First-principles data

RPBE//r2SCAN+rVV10 run on α-MoO3 (010), clean surface, ligand transfer O* + TaF5 → O-TaF4* + F*, which hands F to a top Mo atom (originally bonded to 6 O), cell area 1.29 nm² (remark: not checked against measurements; the slab may be too thin) finished: adsorption energy of the reactant in the initial state, negative when bound = 0.21 eV, reaction energy from the separated reactants to the product, at the best site found = 0.85 eV
PBEsol ΔSCF on r2SCAN+rVV10 geometries run on hydroxylated α-Al2O3(0001) surface with 15.3 bridging OH groups per nm², O atom (in C4H10AlO4; bonded to C and Al; accepting 2 H bonds from O) of the adsorbed product of the step O-AlMe(OiPr)* + O3 → O-AlMe(OCMe2-OOOH)* (earlier: AlMe2(OiPr) monomer binds at O-H and loses Me as CH4), adsorbate coverage of 0.73 per nm² (remark: its lab check passed, but had no case like this; the product may have lower forms) finished: O 1s core ionization energy (relative to the vacuum level of the surface with no adsorbate, calibrated using one experimental peak) = 535.43 eV, O 1s binding energy shift relative to the substrate peak = 1.09 eV
r2SCAN run on an O vacancy near the interface of HfO2/SiO2 on Si0.75Ge0.25(001) strained to Si, 1.3 Å into the amorphous SiO2 from interface 1, the upper (001) face of Si0.75Ge0.25 against SiO2 (remark: one site in one model; shallow levels aren't counted) finished: charge state stable throughout the band gap of Si0.75Ge0.25 = 0.00 e
r2SCAN+rVV10 run on one N2 molecule on free-standing graphene with a six-atom pore (one ring) (remark: a lower path may be missing; the gas bonds to the opening on its way, and may stay there; the molecule can also react with the sheet) finished: zero-point vibrational energy (ZPVE) correction at the penetration transition state, referenced to the free gas = 0.029 eV
HSE06 run on Al2O3 on SiO2 (both amorphous), Al atom (bonded to 5 O at 1.74 to 1.90 Å; 2.5 Å from the defect's centre; 4.8 Å into the amorphous Al2O3 from the interface) at an O vacancy (charge +2; 3.7 Å into the amorphous Al2O3 from the interface) in a stack (remark: one small model of the interface; includes a wider rearrangement of the stack) finished: q_Al (IAO, ground state) = 1.33 e
harmonic transition-state theory on optB88-vdW//rev-vdW-DF2 run on the reaction MoCl5* → MoCl4* + Cl* on Si-terminated Mo3Si(110) precovered with 8.9 Si per nm², 1.35 nm² cell (remark: the same calculation in rev-vdW-DF2 missed its lab check on clean surfaces' barriers; it may split as it lands; further bonds break past the saddle) finished: log10(kf/s⁻¹) at 200 °C = 8.4, log10(kf/s⁻¹) at 300 °C = 9.0, log10(kf/s⁻¹) at 400 °C = 9.5
r2SCAN run on beta-Si3N4 (P63/m), Al on Si's site next to interstitial H, net spin 0 μB at charge 0 and 1 μB at charge -1, in a metastable form at charge 0 (remark: a lower electronic state was found; one charge is never the lowest (negative U); one vibration describes it poorly; such barriers missed their lab check, and real ones can be far lower) finished: classical hole-capture energy barrier from the crossing of the configuration-coordinate curves, initial charge -1 = 0.03 eV
ωB97M-V//r2SCAN+rVV10 run on O2 adsorbed on GaAs(100)-(2×2), ending in As dimers with one H each, coverage 0.78 per nm², intact (remark: not checked against measurements; a bond of the surface opens) finished: E_slab+ads − E_slab − E_ads,free = -1.40 eV